First-principles data

monoclinic Ba₅SrBi₄ [C2/m] was studied in r2SCAN+rVV10, where its D(EF) equals 0.066 per eV per atom.
Zr3NiPd2Zn3 [P-62m] was studied in r2SCAN meta-GGA, where its D(EF) equals 0.70 per eV per atom.